With r2SCAN+U, we obtain for FeMn4O8 (C2/m, monoclinic) a d_NN(Mn–O) of 1.91 angstrom and a d_NN(Fe–O) of 2.00 angstrom. With r²SCAN, we obtain for SnAg5Mg (C2/c, monoclinic) an Ag 4d electron count per atom (filled states) of 9.9, an Ag 4d-band center vs. E_F (occupied states) of -5.07 eV, a Sn 5s electron count per atom (filled states) of 1.7, a Sn 5s-band center vs. E_F (occupied states) of -7.43 eV, a Sn 5p electron count per atom (filled states) of 3.3 and a Sn 5p-band center vs. E_F (occupied states) of -3.16 eV. Calculations on MgBi2Ba3O9 (P-3m1, trigonal) with r²SCAN yield a stiffness coefficient c11 of 219 GPa, a stiffness coefficient c12 of 65.3 GPa, a stiffness coefficient c13 of 62.3 GPa, a stiffness coefficient c33 of 228 GPa, a stiffness coefficient c44 of 71.5 GPa and a stiffness coefficient c14 of 5.7 GPa. With r²SCAN, we obtain for FeMn (C2/m, monoclinic) a NN Mn–Mn separation of 2.49 angstrom, a NN Fe–Fe separation of 2.51 angstrom and a d_NN(Mn–Fe) of 2.60 angstrom.